First-principles data

Within TASK, an O vacancy near the polar 4H-SiC/SiO2 interfaces (model 3) (0.8 Å into a-SiO2 from interface 1 (a-SiO2 on Si-face (0001) 4H-SiC), 2 Si neighbors) (remark: one site in one model; a metastable level in HSE06; the same calculation in HSE06 missed its lab check) is found to have a (+2/+1) charge transition level above the VBM of 4H-SiC of 0.23 eV.